Simulation summary

[r2SCAN+rVV10] Ge-doped t-Hf0.5Zr0.5O2 (P42/nmc, 6.25% Ge on cation sites), clamped to the polar phase's (001) plane at -1% biaxial strain, in its own lowest orientation, one quasi-random Hf15Zr15Ge2O64 cell: effective coordination of Ge atoms = 4.0, average length of bonds to Ge = 1.789 angstrom, effective coordination of Hf atoms = 6.3, average length of bonds to Hf = 2.113 angstrom, effective coordination of Zr atoms = 6.6, average length of bonds to Zr = 2.137 angstrom